Simulation summary

OH-terminated α-cristobalite SiO2(101) with 4.9 single Si-OH groups per nm², band of the C-C stretch of CH bonded to two C and Hf (the higher in wavenumber of 2 such; 2 modes per cell) at the reacting site before the step O-Hf(C5H5)(OH)2* + H2O → O-Hf(OH)3* + CpH (earlier: HfCp(NMe2)3 binds at O-H and loses NMe2 as HNMe2, then H2O replaces the grafted group's NMe2 with OH, releasing HNMe2 (twice)), simulation cell of 1.6 nm² by rev-vdW-DF2 (remark: such values missed their lab check in r2SCAN+rVV10) => intensity-weighted average harmonic wavenumber 1356 cm^-1
MoP(PF3)* dissociation to Mo(PF3)* and P* on the Mo/N termination of β-Mo2N(001) by rev-vdW-DF2 (remark: this method missed its lab check; the saddle has no imaginary mode on a rigid slab; the barrier may be too low, as DFT didn't follow the whole path) => activation energy from the adsorbed reactant 0.92 eV
reaction Ir(CH2CHCH2)(CO)3(g) + 3/4 N2H4(g) → Ir(s) + 3/2 C2H4(g) + 3 CO(g) + H2(g) + 3/4 N2(g) by RPBE//rev-vdW-DF2 (remark: this method missed its lab check, putting depositions too far uphill) => electronic reaction energy ΔE_r 1.57 eV, reaction free energy at 200 °C with each gas at 1 bar -1.90 eV, reaction free energy at 300 °C with each gas at 1 bar -2.52 eV, reaction free energy at 400 °C with each gas at 1 bar -3.14 eV
a-In-Ga-O (cation ratio In:Ga = 1:5), Ga atom (bonded to 4 O; 3.68 Å from the defect) at an O vacancy (charge +2; the missing O was bonded to 1 In and 2 Ga; nearest metals Ga at 2.4 Å, Ga at 2.6 Å, In at 2.6 Å, In at 3.0 Å and Ga at 3.1 Å) by r²SCAN (remark: such values missed their lab check; a learned potential made the glass; includes a lasting rearrangement of the glass; the sign means little, as η is near 1) => C_Q (e²qQ/h) of ⁷¹Ga -27.9 MHz, quadrupole asymmetry parameter η 0.94